First-principles data

r2SCAN+U predicts that TiVO4 (Cm) has a vibrational free energy (50 K) of 74 meV/atom, a vibrational free energy (100 K) of 74 meV/atom, a vibrational free energy (200 K) of 67 meV/atom, a vibrational free energy (298 K) of 54 meV/atom, a vibrational free energy (600 K) of -21 meV/atom and a vibrational free energy (1000 K) of -175 meV/atom.

r2SCAN+rVV10 gives Ca3GeSe4 (Pmm2) a vibrational free energy (50 K) of 26 meV/atom, a vibrational free energy (100 K) of 21 meV/atom, a vibrational free energy (200 K) of 0.0 meV/atom, a vibrational free energy (298 K) of -34 meV/atom, a vibrational free energy (600 K) of -179 meV/atom and a vibrational free energy (1000 K) of -431 meV/atom.

r²SCAN gives Mg₃SiO₄F₂ norbergite a vibrational free energy (50 K) of 79 meV/atom, a vibrational free energy (100 K) of 79 meV/atom, a vibrational free energy (200 K) of 73 meV/atom, a vibrational free energy (298 K) of 61 meV/atom, a vibrational free energy (600 K) of -10 meV/atom and a vibrational free energy (1000 K) of -158 meV/atom.

r2SCAN+U gives MgFe2O4 (Cmcm) a vibrational free energy (50 K) of 66 meV/atom, a vibrational free energy (100 K) of 65 meV/atom, a vibrational free energy (200 K) of 58 meV/atom, a vibrational free energy (298 K) of 43 meV/atom, a vibrational free energy (600 K) of -38 meV/atom and a vibrational free energy (1000 K) of -200 meV/atom.

r²SCAN gives NiGe3P4 (I-42m) a vibrational free energy (50 K) of 48 meV/atom, a vibrational free energy (100 K) of 45 meV/atom, a vibrational free energy (200 K) of 33 meV/atom, a vibrational free energy (298 K) of 12 meV/atom, a vibrational free energy (600 K) of -93 meV/atom and a vibrational free energy (1000 K) of -291 meV/atom.

r²SCAN gives ZrAsO₄ (Cm) a vibrational free energy (50 K) of 71 meV/atom, a vibrational free energy (100 K) of 70 meV/atom, a vibrational free energy (200 K) of 60 meV/atom, a vibrational free energy (298 K) of 43 meV/atom, a vibrational free energy (600 K) of -43 meV/atom and a vibrational free energy (1000 K) of -212 meV/atom.

r²SCAN predicts that YMgGaS₄ (Imma) has a vibrational free energy (50 K) of 39 meV/atom, a vibrational free energy (100 K) of 36 meV/atom, a vibrational free energy (200 K) of 22 meV/atom, a vibrational free energy (298 K) of -3 meV/atom, a vibrational free energy (600 K) of -120 meV/atom and a vibrational free energy (1000 K) of -334 meV/atom.

r²SCAN predicts that Ca2Cu2ZrS5 (C2/m) has a vibrational free energy (50 K) of 35 meV/atom, a vibrational free energy (100 K) of 31 meV/atom, a vibrational free energy (200 K) of 14 meV/atom, a vibrational free energy (298 K) of -14 meV/atom, a vibrational free energy (600 K) of -141 meV/atom and a vibrational free energy (1000 K) of -368 meV/atom.

r²SCAN gives NiC₄N₆ (Ni(dca)2) (P4₂/mnm) a vibrational free energy (50 K) of 123 meV/atom, a vibrational free energy (100 K) of 121 meV/atom, a vibrational free energy (200 K) of 112 meV/atom, a vibrational free energy (298 K) of 97 meV/atom, a vibrational free energy (600 K) of 22 meV/atom and a vibrational free energy (1000 K) of -126 meV/atom.

r²SCAN predicts that BaPtV₂O₈ (P3̄) has a vibrational free energy (50 K) of 73 meV/atom, a vibrational free energy (100 K) of 71 meV/atom, a vibrational free energy (200 K) of 60 meV/atom, a vibrational free energy (298 K) of 42 meV/atom, a vibrational free energy (600 K) of -48 meV/atom and a vibrational free energy (1000 K) of -221 meV/atom.

r²SCAN predicts that AgPtTeO₆ (C2/c) has a vibrational free energy (50 K) of 69 meV/atom, a vibrational free energy (100 K) of 67 meV/atom, a vibrational free energy (200 K) of 57 meV/atom, a vibrational free energy (298 K) of 41 meV/atom, a vibrational free energy (600 K) of -45 meV/atom and a vibrational free energy (1000 K) of -214 meV/atom.

r²SCAN predicts that RhSbS (P213) has a vibrational free energy (50 K) of 39 meV/atom, a vibrational free energy (100 K) of 37 meV/atom, a vibrational free energy (200 K) of 23 meV/atom, a vibrational free energy (298 K) of 0.0 meV/atom, a vibrational free energy (600 K) of -115 meV/atom and a vibrational free energy (1000 K) of -326 meV/atom.

r2SCAN+U gives CoPdF₆ (R3̄) a vibrational free energy (50 K) of 56 meV/atom, a vibrational free energy (100 K) of 55 meV/atom, a vibrational free energy (200 K) of 44 meV/atom, a vibrational free energy (298 K) of 25 meV/atom, a vibrational free energy (600 K) of -70 meV/atom and a vibrational free energy (1000 K) of -254 meV/atom.

r²SCAN predicts that NaBiCu2F8 (I422) has a vibrational free energy (50 K) of 45 meV/atom, a vibrational free energy (100 K) of 42 meV/atom, a vibrational free energy (200 K) of 28 meV/atom, a vibrational free energy (298 K) of 4 meV/atom, a vibrational free energy (600 K) of -109 meV/atom and a vibrational free energy (1000 K) of -317 meV/atom.

r²SCAN gives RbLaMo₂O₈ (P4/nnc) a vibrational free energy (50 K) of 64 meV/atom, a vibrational free energy (100 K) of 61 meV/atom, a vibrational free energy (200 K) of 47 meV/atom, a vibrational free energy (298 K) of 26 meV/atom, a vibrational free energy (600 K) of -77 meV/atom and a vibrational free energy (1000 K) of -268 meV/atom.

r²SCAN gives Ca₂MgMnSe₄ (P2/m) a vibrational free energy (50 K) of 27 meV/atom, a vibrational free energy (100 K) of 23 meV/atom, a vibrational free energy (200 K) of 3 meV/atom, a vibrational free energy (298 K) of -29 meV/atom, a vibrational free energy (600 K) of -170 meV/atom and a vibrational free energy (1000 K) of -416 meV/atom.

r2SCAN+rVV10 predicts that CaFe2O4-type BaDy₂S₄ has a vibrational free energy (50 K) of 32 meV/atom, a vibrational free energy (100 K) of 28 meV/atom, a vibrational free energy (200 K) of 9 meV/atom, a vibrational free energy (298 K) of -21 meV/atom, a vibrational free energy (600 K) of -155 meV/atom and a vibrational free energy (1000 K) of -392 meV/atom.

r²SCAN predicts that Tl2SrO4 (Pnma) has a vibrational free energy (50 K) of 45 meV/atom, a vibrational free energy (100 K) of 42 meV/atom, a vibrational free energy (200 K) of 27 meV/atom, a vibrational free energy (298 K) of 3 meV/atom, a vibrational free energy (600 K) of -112 meV/atom and a vibrational free energy (1000 K) of -321 meV/atom.

r²SCAN predicts that LiBeN (P21/c) has a vibrational free energy (50 K) of 102 meV/atom, a vibrational free energy (100 K) of 102 meV/atom, a vibrational free energy (200 K) of 99 meV/atom, a vibrational free energy (298 K) of 91 meV/atom, a vibrational free energy (600 K) of 39 meV/atom and a vibrational free energy (1000 K) of -81 meV/atom.

r2SCAN+rVV10 gives gray As (R-3m) a vibrational free energy (50 K) of 28 meV/atom, a vibrational free energy (100 K) of 23 meV/atom, a vibrational free energy (200 K) of 2 meV/atom, a vibrational free energy (298 K) of -31 meV/atom, a vibrational free energy (600 K) of -173 meV/atom and a vibrational free energy (1000 K) of -422 meV/atom.

r²SCAN gives Sr₅V₃O₁₂Cl (strontium chlorovanadate) (P6₃/m) a vibrational free energy (50 K) of 62 meV/atom, a vibrational free energy (100 K) of 59 meV/atom, a vibrational free energy (200 K) of 46 meV/atom, a vibrational free energy (298 K) of 25 meV/atom, a vibrational free energy (600 K) of -77 meV/atom and a vibrational free energy (1000 K) of -267 meV/atom.

r2SCAN+rVV10 predicts that K₃Au₃Sb₂ (R3̄m) has a vibrational free energy (50 K) of 15 meV/atom, a vibrational free energy (100 K) of 5 meV/atom, a vibrational free energy (200 K) of -29 meV/atom, a vibrational free energy (298 K) of -75 meV/atom, a vibrational free energy (600 K) of -261 meV/atom and a vibrational free energy (1000 K) of -568 meV/atom.

r²SCAN gives Mg₄P₆N₁₂Se (I4̄3m) a vibrational free energy (50 K) of 105 meV/atom, a vibrational free energy (100 K) of 104 meV/atom, a vibrational free energy (200 K) of 99 meV/atom, a vibrational free energy (298 K) of 90 meV/atom, a vibrational free energy (600 K) of 31 meV/atom and a vibrational free energy (1000 K) of -97 meV/atom.

r²SCAN predicts that YBiCu₂O₂S₂ (P4mm) has a vibrational free energy (50 K) of 39 meV/atom, a vibrational free energy (100 K) of 35 meV/atom, a vibrational free energy (200 K) of 17 meV/atom, a vibrational free energy (298 K) of -11 meV/atom, a vibrational free energy (600 K) of -138 meV/atom and a vibrational free energy (1000 K) of -364 meV/atom.